Computed values

rev-vdW-DF2//r²SCAN+rVV10 predicts that the reaction H* + H* → H2(g) (recombinative desorption) at two neighbouring atoms of a step's edge (Si-H and Si-H) on H-covered Si(001)-2×1 with unrebonded SB steps (4.73 nm² cell) (remark: r2SCAN+rVV10 missed its lab check on barriers; a spin crossing wasn't calculated; its electronic state is in doubt) has a reverse barrier (from the adsorbed products) of 0.02 eV.
r²SCAN+rVV10 predicts that the reaction O-H* + HfCp(NMe2)3 → O-Hf(NMe2)3* + CpH (first ligand exchange) on α-cristobalite SiO2(101) with 4.9 Q3 silanols (single Si-OH) per nm² (1.63 nm² cell) (remark: this method missed its lab check on barriers; a higher saddle may lie on the way; other bonds change too) has a reverse barrier (from the adsorbed products) of 1.23 eV.